{"formula": "rhombohedral Fe₃Cu₄", "sg": "R3", "case": "under biaxial strain of +4.5% in the (101̄0) plane", "xc": "r2SCAN", "net spin moment [μ_B/atom]": 1.24}
{"formula": "orthorhombic Mo₅CoPd₃Pt", "sg": "Pmm2", "case": "with the lattice vectors of Cu₅CoPd₃Pt", "xc": "r2SCAN", "net spin moment [μ_B/atom]": 0.12}
{"formula": "CaNiO2", "sg": "P4/mmm", "case": "at 8 GPa", "xc": "r2SCAN", "remark": "doubtful: the run may have ended in a false, metastable or unconverged electronic or spin state", "net spin moment [μ_B/atom]": 0.09}
{"formula": "tetragonal PuFe₂Si₂", "sg": "I4/mmm", "xc": "LDA", "remark": "not the ground state", "net spin moment [μ_B/atom]": 0.00}
{"formula": "tetragonal CoRh₆Pt", "sg": "P4/mmm", "xc": "PBEsol", "net spin moment [μ_B/atom]": 0.00}
{"formula": "tetragonal SrMnBi₂", "sg": "I4̄m2", "xc": "rVV10", "net spin moment [μ_B/atom]": 0.00}
{"formula": "tetragonal Mn₂In₃", "sg": "P4/m", "xc": "PBEsol+SOC", "remark": "not the ground state", "net spin moment [μ_B/atom]": 1.44}
{"formula": "trigonal PtCo₂Pd", "sg": "P3m1", "case": "with the lattice vectors of FeCo₂Pd", "xc": "PBEsol", "net spin moment [μ_B/atom]": 1.00}
{"formula": "PrCuO3", "sg": "R-3c", "case": "+3.38% shear strain between [11-20] and [0001]", "xc": "PBEsol", "net spin moment [μ_B/atom]": 0.30}
{"formula": "orthorhombic CaMn₂C₂", "sg": "Fddd", "case": "(010)-layered antiferromagnetic order", "xc": "LDA", "net spin moment [μ_B/atom]": 0.00}
{"formula": "Mn2Mg5Ga", "sg": "Pbam", "xc": "MS0", "net spin moment [μ_B/atom]": 0.95}
{"formula": "cubic Li₂Ti₃VO₈", "sg": "P4₃32", "xc": "PBEsol", "remark": "not the ground state", "net spin moment [μ_B/atom]": 0.18}
{"formula": "hexagonal Mn₃GeSn₂", "sg": "P6/mmm", "case": "in the ferromagnetic phase", "xc": "PBEsol", "net spin moment [μ_B/atom]": 1.06}
{"formula": "tetragonal Mn₂Fe₃Rh₂Ni₃", "sg": "P4/mmm", "xc": "HISS", "net spin moment [μ_B/atom]": 2.04}
{"formula": "Pt3Au3NiSn", "sg": "Amm2", "case": "on the lattice of Pd3Pt3NiSn", "xc": "PBEsol", "net spin moment [μ_B/atom]": 0.04}
{"formula": "triclinic C₄H₁₀Br₂CuN₁₀", "sg": "P1̄", "xc": "HSEsol", "net spin moment [μ_B/atom]": 0.04}